Calculated properties

The initial uptake of AsH3 with no inhibitor on bare Si(100), with buckled dimers (p(2×2)) versus methylated amorphous SiO2 (a model of SiOCH), with 2.8 Si-CH3 and 1.4 OH per nm² (precursor partial pressure 10 Pa) was studied in transition-state theory on HSE06-D3(BJ)//r2SCAN+rVV10 (no better than guessing on published processes) (remark: r2SCAN+rVV10 missed its lab check on sticking probabilities; first steps on ideal surfaces, not a film's selectivity; one patch of a glass that a learned potential made; the limits are for a further step that takes 1 s or no time; the slab may have a lower form; this approach missed its lab check on selectivity), where its lower bound for the base-10 logarithm of the ratio of uptake rates on clean, unterminated Si versus SiOCH at 600 °C equals 14.1 and its upper bound on log10 of the ratio of the uptake rate on bare Si to that on SiOCH at 600 °C equals 16.4.